When Ir3Os in Cmmm, No. 65 is calculated with HSE06 hybrid DFT, the theoretical VBM–CBM gap is 0.00 eV. We ran r2SCAN meta-GGA on CsPbBr3 in Cmcm (+2.4% biaxial strain in the (010) plane) and found that its theoretical VBM–CBM gap is 2.98 eV. When AgAuS in P21/m, No. 11 (+2% equibiaxial strain in (100), other strain components zero) is calculated with MN15-L, the theoretical VBM–CBM gap is 0.46 eV. When ClKO4 in I-42m, No. 121 is calculated with DD-PBE0, the theoretical VBM–CBM gap is 10.96 eV. Measurements on ClKO4 (Pnma) find a band gap of 6.0 eV (approximate value). When C3Ge2Si3 in Pm, No. 6 is calculated with DFT (PBEsol), the theoretical VBM–CBM gap is 0.00 eV. We ran HSE06 hybrid DFT on LiSrZnF6 in P312 (+1.5% biaxial strain in the (0001) plane, other dimensions held) and found that its theoretical VBM–CBM gap is 0.00 eV. When Cd2MgS2Se in I-4m2, No. 119 (+2.4% equibiaxial strain in (001), other strain components zero) is calculated with r2SCAN0, the theoretical VBM–CBM gap is 3.21 eV. When Cd2HgTe3 in Cmc21, No. 36 is calculated with HSE06 hybrid DFT, the theoretical VBM–CBM gap is 1.01 eV.